Calculated properties

According to r²SCAN, a (11-20)-oriented surface of CuPt-ordered Ga₀.₅Al₀.₅As has a valence band maximum below the vacuum level of 5.39 eV. According to r2SCAN+U, Cu₃VO₆ (space group Cmc2₁) has a cell volume per atom of 12.5 A^3/atom. According to r²SCAN, Pd₃H₂ (space group R-3c) has a calculated density of 10.57 g/cm³, an energy above the lowest-energy combination of other phases of 27 meV/atom, a cohesive energy (E_coh) of 3.46 eV per atom and a density of states at the Fermi energy of 0.26 per eV per atom. At the r²SCAN level, MgCdZnAs2 (space group P3m1) shows a total magnetic moment per atom of 0.00 Bohr magnetons per atom. At the r²SCAN level, IrSi₂ (space group Fm-3m) shows a calculated density of 9.02 g/cm³, a cohesive energy (E_coh) of 6.02 eV per atom and a density of states at the Fermi energy of 0.305 per eV per atom. At the r²SCAN level, Ta₂Zn₃Al₁₄Ge (space group P4/nmm) shows a formation energy per atom of -0.07 eV per atom. At the r²SCAN level, a (001)-oriented surface of Ag₃Ge₁₅O₂₆ (space group Pm) shows a surface energy per unit area of 0.17 J m-2. At the HSE06+D3 level, Ge₂Sb₂TeSe₄ (space group P-3m1) shows a formation energy per atom of -0.21 eV per atom. At the r²SCAN level, D019 Ti3Sn (space group P63/mmc) (no spin) shows a calculated density of 6.11 g/cm³, a cohesive energy (E_coh) of 4.64 eV per atom and a density of states at the Fermi energy of 1.074 per eV per atom. In experiments on Ti3Sn (P63/mmc), the density is 6 g/cm³. According to r²SCAN, Ba₃AlO₄F (space group Pnma) has a total magnetic moment per atom of 0.00 Bohr magnetons per atom. At the r²SCAN level, a (0001)-oriented surface of Si₂Te₃ (space group P-3) shows a valence band maximum below the vacuum level of 5.39 eV. At the r²SCAN level, AuSiP (space group R3m) shows a formation energy per atom of -0.24 eV per atom.